First-principles data

[HSE06 (relaxed in HSE06)] water molecule taken up intact or as two OH groups by a loosely packed amorphous InGaZnO4 network of density 5.24 g/cm³, averaged over sites lining the voids (remark: a learned potential made the glass; not checked against measurements, and a related check on crystals missed): energy as two hydroxyls less that as the whole molecule = -0.27 eV